When a shorted thin-film capacitor of wurtzite-structured Al0.86Sc0.14N(0001) with Ta-terminated TaN(111) as top and bottom electrodes (8 cation layers thick, ordered alloy with zigzag minority-cation chains, rocksalt TaN strained to match the film, abrupt interfaces, single domain, layers numbered from the interface the polarization points away from) is calculated with r2SCAN+rVV10 (remark: not checked against measurements; an electrode reconstructed), the average Bader charge of the cations in cation plane 1 is 2.32 e, the average Bader charge of the cations in cation plane 2 is 2.32 e, the average Bader charge of the cations in cation plane 3 is 2.32 e, the average Bader charge of the cations in cation plane 4 is 2.32 e, the average Bader charge of the cations in cation plane 5 is 2.32 e and the average Bader charge of the cations in cation plane 6 is 2.32 e.

We ran r2SCAN molecular dynamics on the Si knock-on in Si2N2O (sinoite structure with axes ordered c < b < a, struck atom with 3 N and 1 O neighbours, 200-atom supercell at 0 K, kicked along [0.4 -1 0.14], 32° from pointing at a bonded neighbour, on a path that misses the Si atom 3.0 Å ahead by 0.5 Å) (remark: this method missed its lab check in oxides; from the kinematics of one head-on collision with a free atom) and found that its minimum hydrogen ion kinetic energy to reach the recoil threshold for any stable defect is 402 eV, its minimum helium ion kinetic energy to reach the recoil threshold for any stable defect is 123 eV, its minimum boron ion kinetic energy to reach the recoil threshold for any stable defect is 67.0 eV, its minimum fluorine ion kinetic energy to reach the recoil threshold for any stable defect is 55.9 eV, its minimum argon ion kinetic energy to reach the recoil threshold for any stable defect is 55.5 eV and its minimum arsenic ion kinetic energy to reach the recoil threshold for any stable defect is 67.8 eV.

We ran r2SCAN+rVV10 on the reaction O-Hf(OiPr)3* → O-HfH(OiPr)2* + Me2C=O (β-hydride elimination; following O-H* + Hf(OiPr)4 → O-Hf(OiPr)3* + iPrOH; the grafted Hf is bonded to one O and one OH of the surface) on α-cristobalite SiO2(101) with 4.9 single silanols per nm² (1.63 nm² cell) and found that its ε_HOMO of the starting slab relative to the vacuum level is -6.50 eV, its energy of the slab's lowest unoccupied state relative to the vacuum level before reaction is -1.33 eV and its change in outward dipole moment per cell from the initial surface to the transition state is 0.39 e Å.

We ran PBEsol on HSE06 geometries on B incorporated on the C sublattice adjacent to Al incorporated on the Si sublattice in 4H-SiC (4H polytype, charge +1, spin 1/2, on the hexagonal site of Si and the quasi-cubic site of C, about Cs symmetry, nucleus: Si with 4 C at 1.88 to 1.89 Å, 4.74 Å from the atom with the most spin, mean of 2 alike) (remark: this charge is never the stable one; probably depends on the cell's size; rough, as it's sensitive to the k-mesh; the isotropic part lacks core polarization) and found that its isotropic part of the ²⁹Si hyperfine tensor is 4.67 MHz and its b(²⁹Si) (A∥ = a + 2b) is -1.57 MHz.

We ran BEEF-vdW on rev-vdW-DF2 geometries on an ordered monolayer of the alkene C10H20 (C-H* + R-CH=CH2 → C-CH2CH2R*, R = octyl) on diamond(111), with one H on each top C atom (remark: not checked against measurements; a small difference, which magnifies errors) and found that its reaction energy per additional molecule as coverage goes from 3.65 to 4.56 nm⁻² (negative if favourable) is -0.5 eV and its reaction energy per additional molecule as coverage goes from 4.56 to 5.21 nm⁻² (negative if favourable) is -0.6 eV.

When C incorporated on the Al sublattice in corundum (Al2O3) (overall spin moment 0 μB when the defect charge is +1, 1 μB when it is 0) is calculated with r2SCAN (remark: such values missed their lab check), the Franck–Condon shift dFC in charge state +1, from the geometry of charge state 0 is 2.06 eV, the mean number of phonons emitted (Huang–Rhys factor) on relaxing in charge state +1 from the charge 0 geometry is 24, the accepting-mode phonon energy ħΩ for charge state +1, along the +1/0 configuration coordinate is 82 meV, the Franck–Condon shift dFC in charge state 0, from the geometry of charge state +1 is 1.84 eV, the mean number of phonons emitted (Huang–Rhys factor) on relaxing in charge state 0 from the charge +1 geometry is 23 and the accepting-mode phonon energy ħΩ for charge state 0, along the +1/0 configuration coordinate is 76 meV.

We ran r2SCAN on Ga_Ta substitutional defect in amorphous Ta50N32O18 (mean across local environments, one per site) (remark: not checked against measurements; a learned potential made the glass; only 2 sites gave a value; sites were chosen for an easy hop of the host's atom) and found that its attractive interaction energy with a neighbouring Ta vacancy (negative if repulsive) is 0.11 eV and its vacancy-hop activation energy relative to Ta self-diffusion (migration barrier difference minus binding energy) is -0.96 eV.

We ran r2SCAN+rVV10 on the band of the symmetric Hf-O stretch of OH bonded to two Hf (mixed with the Hf-O stretch of OH bonded to Hf; one mode per cell) on a-HfO2 surface at a coverage of 6.7 OH/nm² (computational cell 1.2 nm² in area) (remark: one small patch, and a learned potential made the glass; less sure, as it couples to atoms that were held) and found that its assigned motion's contribution to the vibrational band is 40 %.

We ran r2SCAN on an O atom (bonded to 3 In and 1 Ga; 3.78 Å from the defect) at an O vacancy (charge 0; the missing O was bonded to 3 In and 1 Ga; nearest metals In at 1.8 Å, In at 2.0 Å, Ga at 2.1 Å, In at 2.7 Å and Ga at 3.7 Å) in a-InGaO (In:Ga = 3:1) (remark: such values missed their lab check; a learned potential made the glass; it may ionize in a larger cell) and found that its ¹⁷O QCC (C_Q) is 1.89 MHz and its quadrupole asymmetry parameter η is 0.36.

We ran r2SCAN+rVV10 on r2SCAN geometries on the recoil ejection of GaCl from the surface of rearranged form of bare β-Ga2O3(010), then modified (O replaced by 2 Cl: 0.7 per nm²) (kick along the outward normal to the entire GaCl group with the ligands it shares with neighbours, 3 Ga–O and 1 Cl–Ga surface bonds, Ga 0.93 Å beneath the top atom, cell area 1.37 nm², 0 K) (remark: not checked against measurements) and found that its single-point removal energy of neutral GaCl with no geometry optimization is 7.96 eV.

When Mn incorporated on the Ga sublattice adjacent to F incorporated on the N sublattice in wurtzite GaN (charge +2, spin 2, about Cs symmetry, nucleus: Ga with 4 N at 1.93 to 1.95 Å, 3.25 Å from the atom with the most spin, mean of 2 alike) is calculated with HSE06 (remark: the isotropic part lacks core polarization), the ⁶⁹Ga principal hyperfine coupling constant (smallest in magnitude) is 15.0 MHz, the ⁶⁹Ga A-tensor eigenvalue of intermediate magnitude is 15.7 MHz and the largest-magnitude principal value of the ⁶⁹Ga hyperfine tensor is 19.0 MHz.

When a substitutional chlorine impurity (Cl_O) in amorphous In-Ga-Zn-O of composition In:Ga:Zn = 1:4:1 (per-site values, averaged) is calculated with HISS (remark: a learned potential made the glass; not checked against measurements; the sites that gave a value needn't be typical), the ΔE for filling V_O with ½Cl2 (q = 0 → +1, EF = E_CBM, negative if favorable) is -1.49 eV and the ΔE for filling V_O with ½Cl2 (q = +2 → +1, EF = E_CBM, negative if favorable) is -2.73 eV.

We ran LAK on r2SCAN geometries on a Zn atom (bonded to 4 O at 1.95 to 2.12 Å) in non-crystalline In–Ga–Zn oxide with [In]:[Ga]:[Zn] = 10:1:1 (quenched, defect-free, sample ID 5) (remark: such values missed their lab check; a learned potential made the glass) and found that its C_Q (e²qQ/h) of ⁶⁷Zn is -24.3 MHz.

When diffusion of interstitial Sn in cubic Y2O3 (Ia-3, No. 206) (path: the lowest for long-range travel, charge +4) is calculated with HSE06 (remark: not checked against measurements), the Em is 1.75 eV, the volume of migration, defined as +∂Em/∂p is 8.2 Å³, the strain derivative of the migration barrier for biaxial strain in the (001) plane (tensile positive), minimum over orientations is -313 meV/%, the biaxial strain sensitivity of the activation energy for migration, (001) plane, tension positive, signed maximum over orientations is 71 meV/%, the minimum strain derivative of the migration barrier over orientations, uniaxial stress along [110] (tensile strain positive) is -222 meV/% and the maximum strain derivative of the migration barrier over orientations, uniaxial stress along [110] (tensile strain positive) is 131 meV/%.

When the reaction 5 Al(CH3CH(CH2)CH3)3(g) + TiI4(g) → TiAl(s) + 4 Al(CH3CH(CH2)CH3)2I(g) + 7 CH3C(CH2)CH3(g) + 7/2 H2(g) is calculated with CCSD(T) with measured sublimation enthalpies and rev-vdW-DF2's formation energy of the solid, the ΔHr at 298 K is 3.05 eV.

When polar orthorhombic (Pca21) ZrO2 ((011) film, εxx = εyy = -1%, lowest unconstrained switching pathway found, 32 f.u. switched) is calculated with r2SCAN+rVV10 (remark: not checked against measurements), the polarization switching barrier is 31.8 meV per formula unit.

We ran transition-state theory with Eckart tunneling on r2SCAN-D4//ωB97X-D3(BJ) on the gas-phase silylation Co(tmeda)Cl2 + SiHCl3 → Co(SiCl3)(tmeda)Cl + HCl (tmeda: tetramethylethylenediamine) (remark: not checked against measurements) and found that its log10 k_HPL at 100 °C (k in cm³/molecule/s) is -34.8, its log10 k_HPL at 200 °C (k in cm³/molecule/s) is -30.7, its log10 k_HPL at 300 °C (k in cm³/molecule/s) is -28.0 and its log10 k_HPL at 400 °C (k in cm³/molecule/s) is -26.1.

When a perovskite cell of 8 SrZrO3 units with 1 of its zirconium atoms replaced by carbon (σ = 0, SG P1, apc ≤ bpc ≤ cpc) is calculated with PBEsol (remark: not checked against measurements), the a is 4.080 Å, the b-axis lattice constant is 4.081 Å, the c is 4.099 Å, the V per formula unit is 68.22 Å³, the mean bridging-anion bond angle between neighbouring octahedra is 153.3 degrees and the maximum deviation of the cell angles from 90° is 1.2 degrees.

We ran DD-PBE0 on HSE06 geometries on Mg incorporated on the B sublattice adjacent to C incorporated on the B sublattice in h-BN (at the measured lattice, charge +1, spin 1/2, about C1 symmetry, nucleus: B with 3 N at 1.42 to 1.44 Å, 1.42 Å from the atom with the most spin) and found that its isotropic ¹¹B hyperfine coupling constant is -16.1 MHz, its dipolar hyperfine coupling T of ¹¹B (A∥ = a_iso + 2T) is 3.69 MHz, its ¹¹B quadrupolar coupling constant CQ is 3.77 MHz and its site spin magnetisation (Voronoi-cell integration) is -0.001 electrons.

When the H interstitial near the amorphous SiO2/monolayer MoS2 interface (depth 0.4 Å in 1L-MoS2 (from interface 2), 1 O neighbours at q = +1, 1 S neighbours at q = -1) is calculated with HSE06+D3(BJ) (remark: one site in one model; not converged with the cell's size; this method missed its lab check), the vertical level for charge 0 → -1 above the VBM of monolayer MoS2 is 2.16 eV, the energy gained by relaxing the defect in charge state -1 from the geometry of charge state 0 is 0.36 eV, the vertical level for charge -1 → 0 above the VBM of monolayer MoS2 is 1.54 eV, the energy gained by relaxing the defect in charge state 0 from the geometry of charge state -1 is 0.25 eV and the mass-weighted atomic displacement on charge capture or emission, ΔQ (0/-1) is 3.0 amu^½ Å.

When W incorporated on the Cd sublattice in ordered Mg0.75Cd0.25Te (P-43m, No. 215) (atomically ordered alloy) is calculated with r2SCAN+rVV10 with HSE06 band edges (remark: a further charge may be stable), the highest stable charge state is 2 e and the lower end of the stable charge-state range is -1 e.

When the second transition-state structure of Si-N bond rupture in aqueous Si(NHSiH3)(NH2)2-NH2 (Si₃N₄ cluster) by HF2⁻ plus NH4⁺ (3 further explicit waters, etchant at 1 mol/L, its parts already together, associative path; at this point: Si-N breaks) is calculated with ωB97M-V/SMD//B3LYP-D4, the Si(central)–N(leaving) Wiberg index is 0.13, the intrinsic atomic orbital (IAO) charge on the Si center is 1.82 e and the q_IAO(leaving N) is -0.84 e.

When an O atom (bonded to 1 In and 2 Ga; 3.37 Å from the defect) at an O vacancy holding one H (charge +1; as H on metal; the missing O was bonded to 2 Ga and 1 Zn; nearest metals Ga at 1.8 Å, Zn at 2.2 Å, Ga at 2.9 Å, Zn at 3.1 Å and Zn at 3.2 Å) in non-crystalline In–Ga–Zn oxide with [In]:[Ga]:[Zn] = 1:1:2 is calculated with LAK on r2SCAN geometries (remark: such values missed their lab check; a learned potential made the glass; includes a lasting rearrangement of the glass), the ¹⁷O QCC (C_Q) is 6.27 MHz.

When a polar Pca2_1 ZrO2(001) slab between the (110) faces of two tungsten electrodes shorted together (8 cation planes thick, bcc W strained to fit the film, abrupt single-domain model, polarization counted from cubic fluorite, with 1/2 O removed and 1/2 N added for each outermost cation at its top interface) is calculated with RPBE on r2SCAN+rVV10 geometries (remark: not checked against measurements; such voltages were far off in lab checks, mostly with the wrong sign), the built-in potential at zero displacement field (top minus bottom electron barrier) is -0.28 V.